First-principles data

O-vacancy defect near the interface between Al₂O₃ and Al₀.₂₅Ga₀.₇₅N(0001), Al₀.₂₅Ga₀.₇₅N(0001̄)/a-Al₂O₃, N face, interface 2, 1.1 Å into a-Al₂O₃, site coordinated by 3 Al
functional: HISS
remark: one site in one model; a nearby site is lower; a lower state of another sort isn't counted; the defect moves or rebonds away from this site; a lower structure may be missing; the same calculation in HSE06 missed its lab check
thermodynamic charge transition level ε(+2/0) referenced to the Al₀.₂₅Ga₀.₇₅N valence band maximum: 2.12 eV